Computed values

- thermal ALD of Ru on Ru(0001) from Ru(chd)(CO)3, then (CH3)2NNH2, doses: 10 Pa for 2 s then 100 Pa for 10 s, with 5 s purges, chd: 1,3-cyclohexadiene: a mean-field microkinetic model on optB88-vdW//rev-vdW-DF2 (worse than guessing on published processes) (remark: this model missed its lab check; the model has no sink for the precursor's carbon, so any that stays limits growth; unlimited, CVD-like growth from an endless supply of gas, with solid C favoured; not yet steady) net Ru growth per cycle (100 °C) 0.80 atoms/nm²
- rutile TiO2 (P42/mnm), Y on Ti's site: r²SCAN with HSE06 band edges (remark: less sure for a partly filled d or f shell; the host's gap is unsure; the carriers probably lie mostly on the host's atoms; this method missed its lab check) transition level above valence band (+1/-1) 0.43 eV, transition level below conduction band (+1/-1) 2.95 eV
- α-quartz SiO2 (P3221), Os on Si's site, net spin 2 μB at charge 0 and 3 μB at charge -1, in a metastable form at charge 0: HSE06 (remark: a lower electronic state was found; such energies were too low in their lab check) vertical emission energy if radiative (electron capture at charge 0) 1.81 eV, vertical photoionization energy (electron release from charge -1) 4.62 eV, vertical emission energy if radiative (hole capture at charge -1) 3.20 eV, vertical photoionization energy (hole release from charge 0) 6.01 eV
- diamond cubic Si (Fd-3m), Bi_Si–C_Si center, charge -1, atom: C with 3 Si at 1.88 to 1.90 Å, part of the defect: r²SCAN ΔSCF (remark: such values missed their lab check; one k-point can split like atoms by about 0.3 eV) core-level C 1s binding-energy shift (relative to C on Si's site at charge 0) -1.97 eV, initial-state part of the C 1s shift (relative to C on Si's site at charge 0) -1.60 eV, final-state (screening) part of the C 1s shift (relative to C on Si's site at charge 0) -0.37 eV
- the aqueous equilibrium [Cd(H2O)7]²⁺ + CH2N5⁻ ⇌ [Cd(CH2N5)(H2O)5]⁺ + 2 H2O, ligand, in any protonation state: 5-aminotetrazolate: LC-ωPBE-D3(BJ)/SMD//B3LYP-D4 with no outer waters (remark: the same calculation in ωB97M-V/SMD missed its lab check; the method's mean absolute error on like measurements is 8.8 log units) log10 of the binding constant at 25 °C 7.0
- F_O defect in a-In-Ga-Zn-O with a cation ratio of In:Ga:Zn = 5:1:6, O site, original bond lengths Zn–O 2.02 Å, In–O 2.14 Å, Zn–O 2.24 Å, In–O 2.36 Å, E_F at the CBM, referenced to ½F2 and ½O2: HISS (remark: a learned potential made the glass; not checked against measurements; one site in one model) formation energy (charge +1) -1.29 eV
- H_i in amorphous InGaZnO4 with a low mass density of 5.53 g/cm³, E_F at CBM, ½H2 as reference state, 168-atom structure no. 1: DD-PBE0 (remark: a learned potential made the glass; not checked against measurements; includes a lasting rearrangement of the glass) formation energy at the most stable site (charge -1, as a hydroxyl beside two trapped electrons) -0.58 eV
- clean W(110) surface, reaction PhCOOH → C7H5O2* + H* (by O-H scission; PhCOOH = benzoic acid), lateral cell area: 1.13 nm²: optB88-vdW//r²SCAN+rVV10 (remark: not checked against measurements) reaction energy (from the separated reactants to the adsorbed products, with the surface annealed) -4.66 eV
- ferroelectric orthorhombic HfO2, P_Hf: DD-RSH-CAM (remark: this method missed its lab check) transition level above valence band (+1/-1) 4.15 eV, transition level below conduction band (+1/-1) 2.95 eV
- In-Ga-Zn oxide (amorphous, 4:2:3 metal atomic ratio), O atom (bonded to 3 In at 2.10 to 2.13 Å), quenched, defect-free, sample ID 1: HSE06 on r²SCAN geometries (remark: such values missed their lab check; a learned potential made the glass) quadrupole coupling C_Q of ¹⁷O 4.58 MHz
- substitutional chlorine impurity (Cl_O) in amorphous Ga2O3, charge +1, as a chloride ion, with Cl bonded to Ga at 2.37 Å, Ga at 2.66 Å, Ga at 2.68 Å: r²SCAN (remark: a learned potential made the glass; a lower form of another sort isn't counted) highest harmonic wavenumber of the defect's atoms, with the host held 264 cm-1, Bader charge of that Cl -0.67 e
- Σ5 (001) twist grain boundary in fluorite NiSi2: RPBE (remark: not checked against measurements; a lower structure may exist) work of separation 1.82 J/m²
- Os (P6_3/mmc), unsupported nanowire of diameter 0.55 nm with its axis along [10-10], made, 8 atoms per unit cell: RPBE on rescaled r²SCAN geometries (remark: functionals differ widely on its moments; its moments gain little, and may vanish with more k-points) density of states at the Fermi level 1.03 states/(eV atom)
- (-111) surface of monoclinic ZrO2, bare at first, then loaded with 5.3 HF per nm², removal of one surface atom as H2O(g), lateral cell area of 1.33 nm²: rev-vdW-DF2//r²SCAN+rVV10 (remark: not checked against measurements; a rebuilt layer, which a real surface needn't reach; an upper bound) removal energy (at the easiest site found, with any ligands taken from the surface) 1.16 eV
- reaction CCO* → CO* + C* on Ir(111) precovered with 3.9 CO per nm², simulation cell of 1.03 nm² in the surface plane: harmonic transition-state theory on optB88-vdW//rev-vdW-DF2 (remark: the same calculation in rev-vdW-DF2 missed its lab check on clean surfaces' barriers) log10 of the forward rate constant in s⁻¹ (200 °C) 5.6, log10 of the forward rate constant in s⁻¹ (300 °C) 6.8, log10 of the forward rate constant in s⁻¹ (400 °C) 7.7, log10 of the backward rate constant in s⁻¹ (300 °C, per site at unit coverages) 2.5
- Cu(C2H5)* + H* → Cu* + C2H6* on Cu(111): harmonic transition-state theory on RPBE//rev-vdW-DF2 (remark: the saddle is only one stage's, and another may be higher; DFT didn't follow the whole path) log10 of the forward rate constant in s⁻¹ (200 °C, per site at unit coverages) 5.3, log10 of the forward rate constant in s⁻¹ (300 °C, per site at unit coverages) 6.7, log10 of the forward rate constant in s⁻¹ (400 °C, per site at unit coverages) 7.6, log10 of the backward rate constant in s⁻¹ (300 °C, per site at unit coverages) 0.4
- BaIr2Si2 (P2_1/c), r2SCAN-relaxed structure, b < c < a: PBEsol product ρλ of resistivity and mean free path (constant mean free path, from the conductivity's mean over directions) 34.3 ×10⁻¹⁶ Ω m²
- Ta(110) with 3.3 Br per nm² on its terrace, etch step *TaBr3 + *Br → TaBr4(g) (the Ta is an adatom, and takes Br from the terrace), 1.23 nm² cell: r²SCAN+rVV10 (remark: not checked against measurements; a lower path may exist; a structure isn't fully relaxed; its electronic state is in doubt; the saddle may be that of another motion) activation barrier 0.74 eV, reverse barrier (from the adsorbed products) 0.19 eV
- 3C-SiC (F-43m), V_Si–H_i center, 3C polytype, charge -1, spin 1, about C3v symmetry, nucleus: Si with 4 C at 1.88 to 1.89 Å, 4.65 Å from the atom with the most spin, mean of 6 alike: HSE06 net spin on the atom (in its Voronoi cell) 0.004 electrons, net p spin on the atom (in its PAW sphere) 0.002 electrons, net d spin on the atom (in its PAW sphere) 0.001 electrons
- pristine RuAl(110), O atom (bonded to H and O) of intact adsorbed H2O2, adsorbate coverage of 1.00 per nm²: PBEsol ΔSCF on r²SCAN+rVV10 geometries (remark: not checked against measurements; at best metastable, as a reacted form is lower) core-level O 1s binding-energy shift (relative to O bonded to H and O in gaseous H2O2, after adding the adsorbate-free surface's work function) -4.56 eV
- product complex of the gas-phase protolysis Ir(acac)(cod) + HCl → Ir(cod)Cl + Hacac, singlet; Hacac: acetylacetone (enol), acac: acetylacetonate, cod: 1,5-cyclooctadiene: ωB97X-D3(BJ) H-O distance (bond that the reaction forms) 0.99 Å, H-O Mayer bond order (bond that the reaction forms) 0.91
- gaseous V(SH)3, name: tris(sulfanyl)vanadium: ωB97M-V//ωB97X-D3(BJ) ground-state spin multiplicity 3
- pristine TiN(100), hexanethiol adsorbed, lateral cell area: 1.16 nm²: r²SCAN+rVV10 (remark: crowded by its periodic images) shortest distance from the molecule's S to the surface's Ti 2.69 Å, net Bader charge of the adsorbed molecule -0.07 e
- AgSbTe2 (P4/mmm), r2SCAN structure: r²SCAN + Boltzmann transport with a constant relaxation time (remark: this method missed its lab check on Hall coefficients for a constant mean free path; without dispersion, so weakly bound layers or chains may lie too far apart; the lattice has imaginary phonons at 295 K in one or more functionals; the mean Hall coefficient's sign depends on the scattering that is assumed; may not be converged) ordinary weak-field Hall coefficient at 295 K (negative if electron-like) (field along a) -1.35 ×10⁻¹⁰ m³/C, ordinary weak-field Hall coefficient at 295 K (negative if electron-like) (field along c) -1.14 ×10⁻¹⁰ m³/C, ordinary weak-field Hall coefficient at 295 K (negative if electron-like) (averaged over directions) -1.28 ×10⁻¹⁰ m³/C